Computed values

Mo1 N2 Ta1 (space group No. 164), neutral Mo-site vacancy, 36-atom cell | r²SCAN | average outward movement of the atoms coordinating the defect site 0.074 Å | largest atomic shift in the host crystal 0.193 Å
In1 N3 Sc1 Y1 (space group No. 156), neutral Y-site vacancy, 24-atom cell | GGA-PBEsol | average outward movement of the atoms coordinating the defect site 0.138 Å | largest atomic shift in the host crystal 0.164 Å
Ba3 Ca1 O9 Ru2 (space group No. 164), neutral Ba-site vacancy (site 2 of 2), 30-atom cell | GGA-PBEsol | average outward movement of the atoms coordinating the defect site 0.021 Å | largest atomic shift in the host crystal 0.145 Å
B1 P1 (space group No. 194), neutral B-site vacancy, 48-atom cell | r²SCAN+rVV10 | average outward movement of the atoms coordinating the defect site -0.063 Å | largest atomic shift in the host crystal 0.063 Å
rock-salt TaC, neutral Ta-site vacancy, 32-atom cell | GGA-PBEsol | average outward movement of the atoms coordinating the defect site 0.014 Å | largest atomic shift in the host crystal 0.062 Å
AlAs (space group Imm2), neutral As vacancy, under -1.6% of biaxial strain in the (110) plane, 32-atom cell | GGA-PBEsol | average outward movement of the atoms coordinating the defect site -0.326 Å | largest atomic shift in the host crystal 0.433 Å
GaS (space group R-3m), neutral Ga vacancy, under +2.4% of biaxial strain in the (0001) plane, 52-atom cell | PBE+D3(BJ) | average outward movement of the atoms coordinating the defect site -0.597 Å | largest atomic shift in the host crystal 1.198 Å
GeSi5N8 (space group Pm), neutral N vacancy (site 8 of 8), 28-atom cell | r²SCAN | average outward movement of the atoms coordinating the defect site -0.030 Å | largest atomic shift in the host crystal 0.041 Å
ordered Ge0.75Si0.25 (space group No. 156), neutral Si-site vacancy, 36-atom cell | GGA-PBEsol | average outward movement of the atoms coordinating the defect site -0.257 Å | largest atomic shift in the host crystal 0.529 Å
Mo1 Nb1 (space group No. 65), neutral Mo-site vacancy, 32-atom cell | GGA-PBE | average outward movement of the atoms coordinating the defect site -0.023 Å | largest atomic shift in the host crystal 0.058 Å
ordered In0.5Ga0.5AlO3 (space group No. 146), neutral In-on-Al antisite defect (site 1 of 2), 40-atom cell | GGA-PBE | average outward movement of the atoms coordinating the defect site 0.169 Å | largest atomic shift in the host crystal 0.230 Å
Al2 C1 Hf4 N1 (space group No. 164), neutral Al-site vacancy, 32-atom cell | GGA-PBE | average outward movement of the atoms coordinating the defect site -0.010 Å | largest atomic shift in the host crystal 0.054 Å
Ba3 O9 Ta1 Ti2 (space group No. 164), neutral O-site vacancy (next to 1 Ta and 1 Ti), 30-atom cell | GGA-PBE | average outward movement of the atoms coordinating the defect site 0.120 Å | largest atomic shift in the host crystal 0.131 Å
NaYS2 (space group R-3m), neutral Y-on-Na antisite, 28-atom cell | r²SCAN | average outward movement of the atoms coordinating the defect site -0.103 Å | largest atomic shift in the host crystal 0.108 Å
ordered Mg0.5Zn0.5O (space group No. 156), neutral Mg-on-Zn antisite defect (site 2 of 2), 32-atom cell | GGA-PBE | average outward movement of the atoms coordinating the defect site -0.018 Å | largest atomic shift in the host crystal 0.020 Å
C1 Hf2 N2 Zr1 (space group No. 139), neutral N-site vacancy, 30-atom cell | GGA-PBE | average outward movement of the atoms coordinating the defect site 0.064 Å | largest atomic shift in the host crystal 0.086 Å
ordered Hf0.5Zr0.5C (space group No. 123), neutral C-site vacancy (next to 4 Hf and 2 Zr), 32-atom cell | GGA-PBE | average outward movement of the atoms coordinating the defect site 0.082 Å | largest atomic shift in the host crystal 0.089 Å
Mg1 Te1 (space group No. 181), neutral Mg-site vacancy, 24-atom cell | r²SCAN | average outward movement of the atoms coordinating the defect site 0.031 Å | largest atomic shift in the host crystal 0.090 Å
SiGe (space group P3m1), neutral Ge-on-Si antisite (site 4 of 4), 32-atom cell | GGA-PBEsol | average outward movement of the atoms coordinating the defect site 0.034 Å | largest atomic shift in the host crystal 0.043 Å
Hf4CN2 (space group I-4m2), neutral Hf vacancy (5-fold site), 35-atom cell | r²SCAN | average outward movement of the atoms coordinating the defect site 0.108 Å | largest atomic shift in the host crystal 0.151 Å
Al1 C2 V1 (space group No. 156), neutral C-site vacancy (next to 1 Al and 3 V), 32-atom cell | GGA-PBE | average outward movement of the atoms coordinating the defect site 0.006 Å | largest atomic shift in the host crystal 0.064 Å
In1 O3 Sc1 (space group No. 148), neutral In-on-Sc antisite defect, 40-atom cell | r²SCAN | average outward movement of the atoms coordinating the defect site 0.046 Å | largest atomic shift in the host crystal 0.061 Å
Al4 Ta1 Ti1 (space group No. 38), neutral Al-site vacancy (site 2 of 4), 36-atom cell | GGA-PBE | average outward movement of the atoms coordinating the defect site -0.036 Å | largest atomic shift in the host crystal 0.110 Å
In2PAs (space group R3m), neutral P vacancy (site 2 of 2), 32-atom cell | GGA-PBE | average outward movement of the atoms coordinating the defect site -0.112 Å | largest atomic shift in the host crystal 0.368 Å